Calculated properties

[DFT-HSE06] CoPtNi2 (P4/mmm) (remark: doubtful: the cell isn't fully relaxed): single-crystal elastic constant C13 = 123.0 GPa, single-crystal elastic constant C33 = 237.8 GPa, single-crystal elastic constant C44 = 105.6 GPa, max. atomic spin moment ms = 2.509 Bohr magnetons, Poisson's ratio (Hill) = 0.299
[DFT-PBEsol] tetragonal magnesium cadmium mercury selenide (Mg2CdHgSe4) (I-42m, tetragonal): single-crystal elastic constant C13 = 43.26 GPa, single-crystal elastic constant C33 = 57.44 GPa, single-crystal elastic constant C44 = 21.25 GPa, Poisson's ratio (Hill) = 0.364
[DFT-PBEsol] hexagonal titanium nickel germanide (TiNi6Ge6) (P6/mmm, hexagonal): single-crystal elastic constant C13 = 113.5 GPa, single-crystal elastic constant C33 = 374.2 GPa, single-crystal elastic constant C44 = 75.79 GPa, max. atomic spin moment ms = 0.385 Bohr magnetons, Poisson's ratio (Hill) = 0.303, vL (polycrystal) = 5.747 km s⁻¹
[DFT-PBEsol] hexagonal Mn-Ni-Sn compound MnNiSn (P63/mmc, hexagonal): single-crystal elastic constant C13 = 56.25 GPa, single-crystal elastic constant C33 = 244.3 GPa, single-crystal elastic constant C44 = 39.86 GPa, max. atomic spin moment ms = 3.148 Bohr magnetons, Poisson's ratio (Hill) = 0.338, vL (polycrystal) = 4.665 km s⁻¹
[DFT-PBEsol] tetragonal Co-Pt-Ni compound Co3PtNi2 (I41/amd, tetragonal): single-crystal elastic constant C13 = 196.5 GPa, single-crystal elastic constant C33 = 342.2 GPa, single-crystal elastic constant C44 = 162.9 GPa, max. atomic spin moment ms = 1.761 Bohr magnetons, Poisson's ratio (Hill) = 0.292, vL (polycrystal) = 5.738 km s⁻¹
[DFT-PBEsol] tetragonal Mn-Ir-Al compound MnIr2Al3 (P4/mmm, tetragonal): single-crystal elastic constant C13 = 144.7 GPa, single-crystal elastic constant C33 = 273.0 GPa, single-crystal elastic constant C44 = 142.9 GPa, max. atomic spin moment ms = 1.623 Bohr magnetons, Poisson's ratio (Hill) = 0.264, vL (polycrystal) = 5.690 km s⁻¹
[DFT-PBEsol] rhombohedral magnesium cadmium zinc sulfide (MgCd2ZnS4) (R3m, rhombohedral): single-crystal elastic constant C13 = 44.56 GPa, single-crystal elastic constant C33 = 109.2 GPa, single-crystal elastic constant C44 = 16.74 GPa, Poisson's ratio (Hill) = 0.358, vL (polycrystal) = 4.710 km s⁻¹, polycrystalline shear wave velocity = 2.217 km s⁻¹
[DFT-PBEsol] tetragonal Co-Pd-Ni compound Co2Pd2Ni (I4mm, tetragonal): single-crystal elastic constant C13 = 178.4 GPa, single-crystal elastic constant C33 = 287.6 GPa, single-crystal elastic constant C44 = 120.9 GPa, max. atomic spin moment ms = 1.842 Bohr magnetons, Poisson's ratio (Hill) = 0.314, vL (polycrystal) = 5.689 km s⁻¹
[DFT-PBEsol] tetragonal Fe-Ga compound Fe3Ga (I4/mmm, tetragonal): single-crystal elastic constant C13 = 189.2 GPa, single-crystal elastic constant C33 = 229.2 GPa, single-crystal elastic constant C44 = 154.1 GPa, max. atomic spin moment ms = 2.409 Bohr magnetons, Poisson's ratio (Hill) = 0.339, vL (polycrystal) = 5.904 km s⁻¹; vs experimental value: Fe3Ga (Fm-3m): ordered moment 1.5 μB (for Fe, 298 K, site A)
[DFT-PBEsol] tetragonal Fe-Co-Pt-Ni compound Fe2CoPtNi2 (P4mm, tetragonal): single-crystal elastic constant C13 = 180.7 GPa, single-crystal elastic constant C33 = 290.5 GPa, single-crystal elastic constant C44 = 113.6 GPa, max. atomic spin moment ms = 2.696 Bohr magnetons, Poisson's ratio (Hill) = 0.322, vL (polycrystal) = 5.500 km s⁻¹
[rVV10] tetragonal ThOPo (P4/nmm, tetragonal): single-crystal elastic constant C13 = 27.61 GPa, single-crystal elastic constant C33 = 32.82 GPa, single-crystal elastic constant C44 = 22.97 GPa, Poisson's ratio (Hill) = 0.223
[DFT-PBEsol] BZrN2Cl (I-4m2): single-crystal elastic constant C13 = 95.41 GPa, single-crystal elastic constant C33 = 289.0 GPa, single-crystal elastic constant C44 = 16.00 GPa, Poisson's ratio (Hill) = 0.389, vL (polycrystal) = 6.794 km s⁻¹, polycrystalline shear wave velocity = 2.895 km s⁻¹
[HISS+SOC] rhombohedral BaMg2P2O8 (R-3, rhombohedral): single-crystal elastic constant C13 = 37.02 GPa, single-crystal elastic constant C33 = 73.44 GPa, single-crystal elastic constant C44 = 47.29 GPa, Poisson's ratio (Hill) = 0.208
[DFT-PBEsol] tetragonal CrGeO4 (I41md, tetragonal): single-crystal elastic constant C13 = 170.4 GPa, single-crystal elastic constant C33 = 506.0 GPa, single-crystal elastic constant C44 = 142.3 GPa, max. atomic spin moment ms = 1.771 Bohr magnetons, Poisson's ratio (Hill) = 0.278, vL (polycrystal) = 8.685 km s⁻¹
[DFT-PBEsol] CaLaZn (I4mm): single-crystal elastic constant C13 = 23.24 GPa, single-crystal elastic constant C33 = 48.47 GPa, single-crystal elastic constant C44 = 23.91 GPa, Poisson's ratio (Hill) = 0.228, vL (polycrystal) = 3.603 km s⁻¹, polycrystalline shear wave velocity = 2.139 km s⁻¹
[DFT-HSE06] rhombohedral tantalum chromium carbide (Ta4Cr3C7) (R3, rhombohedral): single-crystal elastic constant C13 = 168.8 GPa, single-crystal elastic constant C33 = 540.6 GPa, single-crystal elastic constant C44 = 237.7 GPa, max. atomic spin moment ms = 2.564 Bohr magnetons, Poisson's ratio (Hill) = 0.206
[DFT-PBEsol] Sc4NbCo5 (P4/mmm): single-crystal elastic constant C13 = 86.41 GPa, single-crystal elastic constant C33 = 215.6 GPa, single-crystal elastic constant C44 = 55.42 GPa, max. atomic spin moment ms = 0.550 Bohr magnetons, Poisson's ratio (Hill) = 0.310, vL (polycrystal) = 5.679 km s⁻¹
[DFT-PBEsol] Co5Pd (P-3m1): single-crystal elastic constant C13 = 130.7 GPa, single-crystal elastic constant C33 = 423.9 GPa, single-crystal elastic constant C44 = 90.77 GPa, max. atomic spin moment ms = 1.777 Bohr magnetons, Poisson's ratio (Hill) = 0.299, vL (polycrystal) = 6.152 km s⁻¹
[DFT-r2SCAN] rhombohedral Ca-La-Ir compound CaLa2Ir (R-3m, rhombohedral): single-crystal elastic constant C13 = 12.16 GPa, single-crystal elastic constant C33 = 33.97 GPa, single-crystal elastic constant C44 = 6.62 GPa, Poisson's ratio (Hill) = 0.311, vL (polycrystal) = 2.663 km s⁻¹, polycrystalline shear wave velocity = 1.393 km s⁻¹
[rev-vdW-DF2] Zr2Sn2SSe7 (P3m1): single-crystal elastic constant C13 = 12.10 GPa, single-crystal elastic constant C33 = 33.92 GPa, single-crystal elastic constant C44 = 10.44 GPa, Poisson's ratio (Hill) = 0.237
[DFT-PBEsol] rhombohedral Ba-Cu-Zn compound BaCuZn2 (R-3m, rhombohedral): single-crystal elastic constant C13 = 19.50 GPa, single-crystal elastic constant C33 = 75.59 GPa, single-crystal elastic constant C44 = 5.89 GPa, Poisson's ratio (Hill) = 0.347
[DFT-PBEsol] hexagonal Co-Ni compound Co4Ni3 (P63/m, hexagonal): single-crystal elastic constant C13 = 136.2 GPa, single-crystal elastic constant C33 = 449.6 GPa, single-crystal elastic constant C44 = 92.54 GPa, max. atomic spin moment ms = 1.675 Bohr magnetons, Poisson's ratio (Hill) = 0.297, vL (polycrystal) = 6.405 km s⁻¹
[DFT-PBEsol] RbKZn2P2 (P-3m1): single-crystal elastic constant C13 = 10.47 GPa, single-crystal elastic constant C33 = 53.99 GPa, single-crystal elastic constant C44 = 17.40 GPa, Poisson's ratio (Hill) = 0.215, vL (polycrystal) = 4.676 km s⁻¹, polycrystalline shear wave velocity = 2.816 km s⁻¹
[DFT-PBEsol] BaCuCrAs2 (I-4m2): single-crystal elastic constant C13 = 50.66 GPa, single-crystal elastic constant C33 = 79.45 GPa, single-crystal elastic constant C44 = 38.31 GPa, max. atomic spin moment ms = 2.764 Bohr magnetons, Poisson's ratio (Hill) = 0.286, vL (polycrystal) = 4.036 km s⁻¹
[DFT-PBEsol] tetragonal Ga5P4Sb (I-4, tetragonal): single-crystal elastic constant C13 = 53.99 GPa, single-crystal elastic constant C33 = 121.6 GPa, single-crystal elastic constant C44 = 60.28 GPa, Poisson's ratio (Hill) = 0.242, Vickers hardness (empirical model) = 7.196 GPa, vL (polycrystal) = 5.525 km s⁻¹
[DFT-PBEsol] Ca2Co4Ge3P (P4mm): single-crystal elastic constant C13 = 82.25 GPa, single-crystal elastic constant C33 = 158.6 GPa, single-crystal elastic constant C44 = 79.57 GPa, max. atomic spin moment ms = 0.235 Bohr magnetons, Poisson's ratio (Hill) = 0.245
[DFT-PBEsol] rhombohedral La-Pd-Ga-Al compound LaPdGaAl (R3m, rhombohedral): single-crystal elastic constant C13 = 50.52 GPa, single-crystal elastic constant C33 = 110.3 GPa, single-crystal elastic constant C44 = 44.05 GPa, Poisson's ratio (Hill) = 0.294, vL (polycrystal) = 4.561 km s⁻¹, polycrystalline shear wave velocity = 2.463 km s⁻¹
[DFT-PBEsol] tetragonal Co-Ni-Cu compound CoNi3Cu2 (P4mm, tetragonal): single-crystal elastic constant C13 = 173.9 GPa, single-crystal elastic constant C33 = 269.4 GPa, single-crystal elastic constant C44 = 129.5 GPa, max. atomic spin moment ms = 1.665 Bohr magnetons, Poisson's ratio (Hill) = 0.311, vL (polycrystal) = 5.902 km s⁻¹
[DFT-r2SCAN] FePd2Ni5 (I4/mmm): single-crystal elastic constant C13 = 166.4 GPa, single-crystal elastic constant C33 = 260.3 GPa, single-crystal elastic constant C44 = 119.9 GPa, max. atomic spin moment ms = 3.197 Bohr magnetons, Poisson's ratio (Hill) = 0.309, vL (polycrystal) = 5.715 km s⁻¹
[DFT-PBEsol] Fe3Pt2Ni5 (P4/mmm): single-crystal elastic constant C13 = 180.2 GPa, single-crystal elastic constant C33 = 294.6 GPa, single-crystal elastic constant C44 = 123.6 GPa, max. atomic spin moment ms = 2.741 Bohr magnetons, Poisson's ratio (Hill) = 0.315, vL (polycrystal) = 5.441 km s⁻¹
[DFT-PBEsol] tetragonal Co-Zn compound Co4Zn (I4/m, tetragonal): single-crystal elastic constant C13 = 178.4 GPa, single-crystal elastic constant C33 = 269.0 GPa, single-crystal elastic constant C44 = 132.8 GPa, max. atomic spin moment ms = 1.539 Bohr magnetons, Poisson's ratio (Hill) = 0.319, vL (polycrystal) = 5.931 km s⁻¹
[DFT-PBEsol] hexagonal potassium strontium antimonide (KSrSb) (P63/mmc, hexagonal): single-crystal elastic constant C13 = 12.90 GPa, single-crystal elastic constant C33 = 43.73 GPa, single-crystal elastic constant C44 = 20.78 GPa, Poisson's ratio (Hill) = 0.231, vL (polycrystal) = 3.535 km s⁻¹, polycrystalline shear wave velocity = 2.091 km s⁻¹